Computed values

We ran r2SCAN on ruthenium in an interstitial position (Ru_i) in TaSi2 (space group P6222) and found that its partial charge on ruthenium from Bader analysis is -2.52 e, its local magnetic moment on Ru is 0.0 μ_B, its Ω_rel is 21.6 Å^3, its shortest Ru-Si interatomic distance is 2.19 angstrom and its shortest Ru-Ta interatomic distance is 2.73 angstrom. When a surface Ru atom (bonded to 6 Al and 4 Ru, and to Al of the adsorbate; level with the adsorbate-free surface's top heavy atom) beside intact adsorbed AlHMe2 on bare RuAl(110) (coverage 1.00 per nm²) is calculated with r2SCAN on r2SCAN+rVV10 geometries (remark: partly dissociated, with a bond stretched by over 18%; at best metastable, as a reacted form is lower), the net Bader charge of the ruthenium atom in the ground state is -2.01 e and the final-state partial charge on Ru from Bader analysis, including the charge of the core hole is -1.79 e. When single Ru atom on freestanding 1T-PtSe2 monolayer with one Se vacancy in the top Se layer (relaxed adsorption geometry, approach from above) is calculated with r2SCAN+rVV10, the Bader partial charge of ruthenium is 0.48 e, the Hirshfeld moment on Ru is 1.99 μ_B, the M_tot is 2 μ_B and the nearest-neighbor Ru–Pt distance is 2.51 angstrom. We ran rev-vdW-DF2 on one Ru atom on free-standing monolayer 1H-TaS2 with O in place of one S of the upper face (where it lands from below) and found that its Bader partial charge of ruthenium is 0.00 e, its Hirshfeld moment on Ru is 0.00 μ_B, its M_tot is 0 μ_B, its nearest-neighbor Ru–S distance is 2.22 angstrom and its nearest-neighbor Ru–Ta distance is 2.61 angstrom. We ran r2SCAN on r2SCAN+rVV10 geometries on a surface Ru atom (bonded to H and 9 Ru, and to C of the adsorbate; level with the adsorbate-free surface's top heavy atom; one of 2 alike) beside reacted SiMe3(NHSiMe3) (split into C5H16NSi2 (on Ru) and CH3 (on Ru)) on uncovered (0001) face of ruthenium (surface concentration Γ = 0.99 nm⁻²) (remark: other products may be lower) and found that its net Bader charge of the ruthenium atom in the ground state is 0.04 e and its final-state partial charge on Ru from Bader analysis, including the charge of the core hole is -0.23 e. We ran r2SCAN on an extra Ru atom in amorphous SiO2 with one OH group to six Si (charge +1, mean over cells) (remark: the glass is a bond-switching model) and found that its Bader charge on the ruthenium (Ru) atom before migration is 1.11 e, its net spin moment at the initial site of the migration path is 2.3 μ_B, its nearest-neighbor distance of Ru in the initial state of migration is 1.82 angstrom and its deformation energy of the glass, initial site of the hop is 4.29 eV. We ran r2SCAN+rVV10 on Ru single atom + V_Se(top) in free-standing GaSe monolayer (adsorbed from below) and found that its Bader partial charge of ruthenium is 0.45 e, its Hirshfeld moment on Ru is 2.52 μ_B, its M_tot is 4 μ_B and its nearest-neighbor Ru–Se distance is 2.56 angstrom. We ran r2SCAN+rVV10 on Ru on free-standing pristine 1L 1H-MoS2 under +4% biaxial strain (tensile) (at the relaxed adatom position) and found that its Bader partial charge of ruthenium is 0.45 e, its Hirshfeld moment on Ru is 1.39 μ_B, its M_tot is 2 μ_B, its nearest-neighbor Ru–S distance is 2.28 angstrom and its nearest-neighbor Ru–Mo distance is 2.63 angstrom. When ruthenium diffusion via vacancies in HfN (space group Fm-3m) (substitutional on the Hf site, paired with V_Hf) is calculated with r2SCAN, the Bader charge of Ru in the lowest-energy configuration is -0.05 e, the μ(Ru) in the lowest-energy state is 0.0 μ_B, the ground-state relaxation volume is 1.0 Å^3, the shortest Ru-N distance in the lowest-energy state is 2.00 angstrom and the shortest Ru-Hf distance in the lowest-energy state is 2.56 angstrom. We ran r2SCAN on an extra Ru atom in amorphous TiB2 (relaxed from the largest voids, mean over sites) (remark: a learned potential made the glass) and found that its Ru Bader charge at the local minimum is -0.23 e, its volume enclosed by the zero-flux surfaces around Ru at its equilibrium site is 15.3 Å^3, its on-site magnetic moment of ruthenium in its relaxed configuration is 0.0 μ_B and its nearest-neighbor distance of Ru in the relaxed structure is 2.11 angstrom. When a single interstitial Ru atom in a-InGaZnO4 (in charge state +4, mean value across supercells) is calculated with r2SCAN (remark: a learned potential made the glass), the Bader charge on the ruthenium (Ru) atom before migration is 1.84 e, the net spin moment at the initial site of the migration path is 2 μ_B, the nearest-neighbor distance of Ru in the initial state of migration is 1.87 angstrom and the deformation energy of the glass, initial site of the hop is 7.50 eV. When a single interstitial Ru atom in a-Ti42C17N41 (largest interstitial voids as initial sites, relaxed, arithmetic mean over sites) is calculated with r2SCAN (remark: a learned potential made the glass), the Ru Bader charge at the local minimum is 0.18 e, the volume enclosed by the zero-flux surfaces around Ru at its equilibrium site is 17.5 Å^3, the on-site magnetic moment of ruthenium in its relaxed configuration is 0.0 μ_B and the nearest-neighbor distance of Ru in the relaxed structure is 2.05 angstrom. When one Ru atom on free-standing monolayer graphene with a single C vacancy at 4% biaxial stretching (at the relaxed adatom position) is calculated with r2SCAN+rVV10, the Bader partial charge of ruthenium is 0.67 e, the Hirshfeld moment on Ru is 0.00 μ_B, the M_tot is 0 μ_B and the nearest-neighbor Ru–C distance is 1.88 angstrom. When a single interstitial Ru atom in a-La2O3 (charge state q = -1, lowest-energy site per supercell, averaged over supercells) is calculated with r2SCAN (remark: a learned potential made the glass; charge or spin leaves the guest in some cells), the Bader partial charge of ruthenium is -0.34 e and the M_tot is 1 μ_B. When one excess Ru atom in amorphous carbon hydrogenated to 36 at.% H (in charge state 0, mean value across supercells) is calculated with r2SCAN (remark: the glass is a bond-switching model), the Bader charge on the ruthenium (Ru) atom before migration is 0.60 e, the net spin moment at the initial site of the migration path is 0 μ_B, the nearest-neighbor distance of Ru in the initial state of migration is 1.85 angstrom and the deformation energy of the glass, initial site of the hop is 2.57 eV. We ran r2SCAN on an extra Ru atom in amorphous Ru37Ta37N26 (relaxed from the largest voids, mean over sites) (remark: a learned potential made the glass) and found that its QB(Ru) at the TS of the lowest-Ea hop is -0.32 e, its QTAIM atomic volume of Ru at the saddle point of the hop with the smallest migration barrier is 17.1 Å^3, its m_Ru at the transition state (TS) of the lowest-barrier hop is 0.1 μ_B and its dNN(Ru) at the saddle point of the lowest-barrier hop is 2.08 angstrom. When Ru on Al's site at the antiphase boundary on (111) in Al3Sc (space group Pm-3m) (with a shift of 1/2[1-10]) is calculated with r2SCAN (VASP), the Bader charge of Ru at the site nearest the fault plane is -2.5 e, the minimum Ru–Al separation for the site nearest the fault plane is 2.724 angstrom, the off-center displacement of Ru at the site closest to the fault plane is 0.05 angstrom, the Bader charge of Ru far from the fault is -2.6 e, the shortest nearest-neighbour distance d(Ru–Al) at a site remote from the fault is 2.758 angstrom and the off-center displacement of Ru far from the fault is 0.01 angstrom. We ran r2SCAN on an extra Ru atom in amorphous SiBCN with 8% H (charge +2, mean over cells' lowest sites) (remark: the glass is a bond-switching model; the guest binds to a flaw of the glass in some cells) and found that its Bader partial charge of ruthenium is 0.34 e and its M_tot is 0.7 μ_B. When an extra Ru atom in amorphous Hf2Si2O5N2 (charge 0, mean over cells) is calculated with r2SCAN (remark: a learned potential made the glass), the atoms-in-molecules charge of Ru at the migration TS is 0.33 e, the transition-state total magnetic moment for migration is 0 μ_B, the Ru nearest-neighbor distance at the top of the migration barrier is 2.06 angstrom and the elastic strain energy of the glass network at the migration transition state is 1.43 eV. When one ruthenium atom on free-standing monolayer 1H-MoSe2 with oxygen in place of one selenium of the upper face (relaxed adsorption geometry, approach from above) is calculated with r2SCAN+rVV10, the Bader partial charge of ruthenium is 0.37 e, the Hirshfeld moment on Ru is 1.47 μ_B, the M_tot is 2 μ_B, the nearest-neighbor Ru–O distance is 2.15 angstrom, the nearest-neighbor Ru–Se distance is 2.38 angstrom and the nearest-neighbor Ru–Mo distance is 2.56 angstrom. We ran r2SCAN on an extra Ru atom in amorphous Ru46W28N26 (relaxed from the largest voids, mean over sites) (remark: a learned potential made the glass) and found that its Ru Bader charge at the local minimum is 0.26 e, its volume enclosed by the zero-flux surfaces around Ru at its equilibrium site is 14.6 Å^3, its on-site magnetic moment of ruthenium in its relaxed configuration is 0.0 μ_B and its nearest-neighbor distance of Ru in the relaxed structure is 2.03 angstrom. When a single interstitial Ru atom in a-TiSi (largest interstitial voids as initial sites, relaxed, arithmetic mean over sites) is calculated with r2SCAN (remark: a learned potential made the glass), the Ru Bader charge at the local minimum is -1.47 e, the volume enclosed by the zero-flux surfaces around Ru at its equilibrium site is 19.5 Å^3, the on-site magnetic moment of ruthenium in its relaxed configuration is 0.0 μ_B and the nearest-neighbor distance of Ru in the relaxed structure is 2.30 angstrom. When diffusion of interstitial ruthenium in ZrB2 (space group P6/mmm) is calculated with r2SCAN, the QTAIM (Bader) net atomic charge of Ru at the saddle point is -0.67 e, the magnetic moment of Ru at the transition state is 0.0 μ_B, the transition-state relaxation volume is 24.8 Å^3, the minimum Ru-B distance at the transition state is 2.04 angstrom and the minimum Ru-Zr distance at the transition state is 2.09 angstrom. We ran r2SCAN on a single interstitial Ru atom in a-GeSe2 (charge state q = -1, lowest-energy site per supercell, averaged over supercells) (remark: a learned potential made the glass; the guest binds to a flaw of the glass in some cells; an electronic state is unsure) and found that its Bader partial charge of ruthenium is 0.17 e and its M_tot is 1 μ_B.